First-principles data

Q: What does GGA-PBEsol give for the (001) surface of YSc2N3 (Immm) (9.8 Å film)?
A: The ionization potential (IP) is 3.63 eV.

Task: estimate the MACE-MPA-0 (machine-learned potential) result for HfZrSnGeO8 (Pmmm).
Answer: shear modulus (VRH average) 89.01 GPa, VRH Young's modulus 230.9 GPa, Γ-point frequency of the computational cell's topmost phonon branch 788.8 1/cm, formation energy referenced to the Pmmm phases of HfSn2GeO8 and HfZr2GeO8 3.252 meV atom⁻¹, Poisson's ratio (Voigt–Reuss–Hill average) 0.297 and longitudinal wave speed cL in a polycrystal 6.782 km s⁻¹

Task: estimate the GGA-PBE result for a sheet of Si4SeS7.
Answer: calculated E_gap 3.18 eV

Task: estimate the DFT-LDA result for a neutral N vacancy (site 1 of 2) in β-Si3N4 (P63/m) (28-atom cell).
Answer: average outward movement of the atoms coordinating the defect site -0.091 angstrom and largest atomic shift in the host crystal 0.093 angstrom

Q: What does GGA-PBEsol give for Al2B2As3Sb (Cm)?
A: The frequency of the lowest Γ-point optical mode (negative values denote imaginary frequencies) is 27.43 1/cm.

Task: estimate the optB86b-vdW result for a neutral Mo-on-Ti antisite (site 3 of 3) in Ti3MoSi4 (Pmmm) ((010) biaxial strain ε = -1.5% (indexed on the ordered crystal's axes), 32 atoms per cell).
Answer: average DOS within approximately ±0.4 eV of the Fermi level 0.631 states/eV per atom

Q: What does GGA-PBE give for the (10-10) facet of C14 Be2V (P63/mmc) (film thickness 7.5 Å) (remark: doubtful: it includes the strain energy of another functional's geometry)?
A: The surface energy per unit area is 3.21 J/m^2.

Task: estimate the GGA-PBE result for famatinite-type Cu3AsSe4.
Answer: average DOS within approximately ±0.4 eV of the Fermi level 0.448 states/eV per atom

Task: estimate the GGA-PBEsol result for the neutral In vacancy (site 1 of 4) in In4Ga3AlN8 (Cm) (32-atom simulation cell).
Answer: calculated electronic gap between occupied and empty levels 0.000 eV

Q: What does revPBE give for Na2Li2SeS3 (P3m1)?
A: The heat of formation is -0.88 eV/atom.

Task: estimate the GGA-PBEsol result for the (11-20) facet of TiCrC2 (R-3m) (film thickness 5.9 Å) (remark: doubtful).
Answer: surface energy per unit area 3.11 J/m^2

Q: What does revPBE give for a (001)-oriented slab of gold dioxide (AuO2) (~7 Å thick, outermost Au replaced by Ag)?
A: The average DOS within approximately ±0.2 eV of the Fermi level is 1.643 states/eV per atom.

Task: estimate the r2SCAN meta-GGA result for S substituting for Cl in YBi2O4Cl (P4/mmm) (on 1 of 4 sublattice sites).
Answer: a-axis length 3.857 angstrom, unit-cell parameter c 8.943 angstrom, average nearest-neighbor distance at the 20-coordinate dopant site 3.572 angstrom and change in cell volume per atom -0.675 %

Task: estimate the GGA-PBEsol result for a neutral In-on-Li antisite (next to 4 Ir and 4 Li) in Li2IrIn (F-43m) (32-atom cell).
Answer: average DOS within approximately ±0.4 eV of the Fermi level 0.335 states/eV per atom

Task: estimate the revPBE result for In4AlGaP4As2 (Cm).
Answer: volume per atom 25.9 Å3/atom

Task: estimate the r²SCAN+rVV10 result for a neutral H interstitial in NaFeAs (P4/nmm) (24-atom cell, from the pure elements).
Answer: formation energy 0.44 eV